Computed values

With v2-sregTM, we obtain for L21 VRu2Ga a calculated band-gap energy of 0.0 eV.
With PBEsol, we obtain for FeCo5Pd [R3m] (remark: without LO-TO splitting) a highest Γ-point phonon frequency of 294 cm-1.
Calculations on scandium chromium hydride (Sc2CrH6) [Fm-3m, no. 225] with LDA yield a calculated smallest valence-to-conduction band gap at the same k-point of 0.597 eV.
Calculations on gold replacing palladium (Au_{Pd}) in calcium palladium platinum germanide (CaPdPtGe2) [I-4m2, no. 119] (sublattice concentration 1/5) with HSE06 yield a ΔE_sub of 1.0 eV.
Calculations on intermetallic SrAg5In [I-4m2, no. 119] with vdW-DF-C09 yield a density of electronic states g(E) within roughly 0.2 eV on either side of the Fermi level of 0.364 states/eV per atom.
Calculations on the L12 TiAl3 (111) surface [Pm-3m, no. 221] (t_film = 11.4 Å) with PET-OMat-S (machine-learned potential) yield a surface energy σ of 1.0 J/m².
With PBEsol, we obtain for a neutral cadmium-on-zinc antisite (Cd_{Zn}) (site 1 of 2) in cadmium zinc telluride (CdZn2Te3) [C2221, no. 20] (supercell size: 24 atoms, reference: pure elements) a ΔEf of 0.1 eV.
Calculations on ScTi2Sb [Cmcm] with r2SCAN yield a volume of 20 Å^3/atom.
Calculations on a sheet of MnS2 [P63mc] (2 layers) with HSE06 yield a total magnetic moment per atom of 1.0 μB per atom.
Calculations on the (100) surface of LaCoPO [P4/nmm] (5.8 Å film) with LDA (remark: doubtful: it includes the strain energy of another functional's geometry) yield a surface energy σ of 1.3 J/m².
With PBEsol, we obtain for silver replacing nickel (Ag_{Ni}) in intermetallic Ir4Ni [R-3m, no. 166] (sublattice concentration 1/7) a density of electronic states g(E) within roughly 0.4 eV on either side of the Fermi level of 1.119 states/eV per atom.
Calculations on scandium replacing tungsten (Sc_{W}) in tungsten germanide (WGe2) [I4/mmm, no. 139] (sublattice concentration 1/9) with PBEsol yield a density of electronic states g(E) within roughly 0.4 eV on either side of the Fermi level of 0.293 states/eV per atom.